DFT (PBEsol) predicts that ordered InAs0.875Sb0.125 [#146] (under uniaxial strain of +3% in the [11-20] direction, other dimensions fixed) has an average nearest-neighbor distance of 2.655 angstrom, a smallest first-neighbour distance of indium of 2.636 angstrom and a d_max from In to its first coordination shell of 2.889 angstrom. DFT (r2SCAN) predicts that Ag7Al [#69] (under +3% shear between [010] and [100]) has an average nearest-neighbor distance of 2.826 angstrom, a smallest first-neighbour distance of aluminum of 2.811 angstrom and a d_max from Al to its first coordination shell of 2.909 angstrom.